| Compound | Case | Method | Remark | Binding energy (positive if bound) relative to interstitial F 5.2 Å into the amorphous Al2O3 (Fermi level at the VBM of bixbyite In2O3) [eV] | Binding energy (positive if bound) relative to interstitial F 5.2 Å into the amorphous Al2O3 (Fermi level at mid-gap of bixbyite In2O3) [eV] | Binding energy (positive if bound) relative to interstitial F 5.2 Å into the amorphous Al2O3 (Fermi level at the CBM of bixbyite In2O3) [eV] |
|---|---|---|---|---|---|---|
| O vacancy–F complex near the amorphous Al2O3/bixbyite In2O3(001) interface | 0.1 Å into the amorphous Al2O3 from interface 1 | DFT (r2SCAN) | one site in one model; a nearby site is lower; a lower state of another sort isn't counted; a lower structure may be missing; not checked against measurements | 1.60 | 1.60 | 1.60 |